AsGd6O8 (space group Cm, #8), pair in the close arrangement | r²SCAN | total magnetization of the cell: 84 μ_B | largest on-site spin moment: 6.936 μ_B
nordenskiöldine (B2CaO6Sn), neutral boron vacancy defect (Vac_B), 40-atom simulation cell | MS0 | total magnetization of the cell: 2.999 μ_B | largest on-site spin moment: 0.752 μ_B